First-principles data

HSEsol predicts that Ag8In2Sn (P-1) has a density of states within about 0.4 eV of the Fermi level of 0.237 states/eV per atom.
DFT-HSE06 gives neutral V(Ni) (site 2 of 3) in MgNi2O4 (C2/m) (28-atom cell) a density of states within about 0.4 eV of the Fermi level of 0.001 states/eV per atom, a net spin moment of the cell of 4 μB and a largest spin moment on one atom of 1.702 μB.
BEEF-vdW gives Zn(Al) in W3Al (Pm-3n) (1 in 8) a density of states within about 0.4 eV of the Fermi level of 0.377 states/eV per atom.
DFT-HSE06 predicts that Pt5GeP (P4/mmm) has a density of states within about 0.4 eV of the Fermi level of 0.315 states/eV per atom.
DFT-r2SCAN gives La substituting for Sc (14-fold site) in Sc3CAs (Cmcm) (16.7% La) a density of states within about 0.4 eV of the Fermi level of 0.733 states/eV per atom.
r²SCAN+SOC predicts that Re(Co) in L12 TiCo3 (Pm-3m) (8.33% Re) (remark: doubtful) has a density of states within about 0.4 eV of the Fermi level of 0.911 states/eV per atom, a net spin moment of the cell of 10.91 μB, a largest spin moment on one atom of 1.521 μB and a largest orbital moment on one atom, in size of 0.059 μB.
DFT-r2SCAN predicts that Si substituting for P in FrGaP (Immm) (25% Si) has a density of states within about 0.4 eV of the Fermi level of 0.300 states/eV per atom.
r²SCAN+SOC predicts that ordered Sn0.5Si3Ge2.5C (R3m) has a density of states within about 0.4 eV of the Fermi level of 0.054 states/eV per atom.
DFT-PBEsol gives Co3Cu5 (R-3m) a density of states within about 0.4 eV of the Fermi level of 0.831 states/eV per atom, a spin polarisation near the Fermi level of -58.01 % and a largest spin moment on one atom of 1.639 μB.
DFT-PBEsol gives Ta(Hf) (9-fold site) in Hf3CuGa3 (C2/m) (1 in 18) a density of states within about 0.4 eV of the Fermi level of 0.562 states/eV per atom.
HSE03 gives Co substituting for Ni (site 2 of 2) in RuNi4Si10 (C2/m) (1 in 12) a density of states within about 0.4 eV of the Fermi level of 0.194 states/eV per atom.
DFT-PBEsol gives In(Mg) in antiperovskite MgCo3C (25% In) a density of states within about 0.4 eV of the Fermi level of 0.898 states/eV per atom, a spin polarisation near the Fermi level of -20.69 %, a net spin moment of the cell of 3.139 μB and a largest spin moment on one atom of 0.289 μB.
DFT-r2SCAN predicts that Zr(Ca) in ordered CaPd2Ge1.5Si0.5 (C222) (1 in 6) has a density of states within about 0.4 eV of the Fermi level of 0.435 states/eV per atom.
DFT-PBEsol gives Ru2Zn11In (Pmma) (middle pair) a density of states within about 0.4 eV of the Fermi level of 0.375 states/eV per atom and an interaction energy of the pair (negative for attraction) of -0.092 eV.
DFT-PBEsol predicts that Mg(Sc) in ScZn2 (P-62m) (1 in 9) has a density of states within about 0.4 eV of the Fermi level of 0.516 states/eV per atom.
DFT-HSE06 predicts that neutral V(Ag) (site 3 of 7) in ordered Ag7Sn0.5Ge0.5 (Amm2) (32-atom cell) has a density of states within about 0.4 eV of the Fermi level of 0.248 states/eV per atom.